DFT results

r2SCAN meta-GGA gives the (0001) surface of Ce2Co12P7 [P-6] a specific surface energy of 1.89 J m⁻².
r2SCAN meta-GGA gives the GdNaCs<sub>2</sub>Cl<sub>6</sub> (210) surface [Fm-3m, #225] a specific surface energy of 0.25 J m⁻².
r2SCAN meta-GGA gives the (010) surface of YAu4Si2 [Cmmm] a specific surface energy of 0.91 J m⁻².
r2SCAN meta-GGA predicts that the InBe<sub>2</sub>Zr<sub>2</sub> (201) surface [P4/mbm, #127] has a specific surface energy of 1.91 J m⁻².
r2SCAN meta-GGA predicts that the Zr<sub>7</sub>GeO<sub>16</sub> (101) surface [P1, #1] has a specific surface energy of 1.19 J m⁻².
r2SCAN meta-GGA predicts that the In<sub>5</sub>IrSc (102) surface [P4/mmm, #123] has a specific surface energy of 0.86 J m⁻².
r2SCAN meta-GGA predicts that the SnSc<sub>3</sub> (20-21) surface [P6<sub>3</sub>/mmc, #194] has a specific surface energy of 1.16 J m⁻².
r2SCAN meta-GGA predicts that the Ru<sub>6</sub>Nb<sub>7</sub>B<sub>8</sub> (10-11) surface [P6/m, #175] has a specific surface energy of 3.32 J m⁻².
r2SCAN meta-GGA gives the (01-12) surface of Au31InS16 [R-3m] (remark: perhaps lowered by a distortion) a specific surface energy of 0.44 J m⁻².
r2SCAN meta-GGA predicts that the InMgSc (21-31) surface [P-62m, #189] has a specific surface energy of 1.12 J m⁻².
r²SCAN+rVV10 predicts that the Hg<sub>2</sub>SiS<sub>4</sub> (001) surface [I-42m, #121] (remark: may be polar) has a specific surface energy of 1.18 J m⁻².
r2SCAN meta-GGA predicts that the Sc<sub>16</sub>HgGe<sub>7</sub>Se<sub>32</sub> (100) surface [P-43m, #215] (remark: may be polar) has a specific surface energy of 0.53 J m⁻².
r²SCAN+D4 predicts that the (101) surface of Sb3Se4 [C2/m] (remark: perhaps lowered by a distortion) has a specific surface energy of 0.08 J m⁻².
r2SCAN meta-GGA gives the Ga<sub>4</sub>Ba<sub>3</sub>O<sub>9</sub> (101) surface [P-1, #2] a specific surface energy of 0.79 J m⁻².
r²SCAN+rVV10 predicts that the Bi<sub>2</sub>TlTe<sub>4</sub> (0001) surface [R-3m, #166] has a specific surface energy of 0.18 J m⁻².
r2SCAN meta-GGA gives the ordered Zr<sub>0.5</sub>Ti<sub>0.5</sub>Zn (114) surface [P4/mmm, #123] a specific surface energy of 1.99 J m⁻².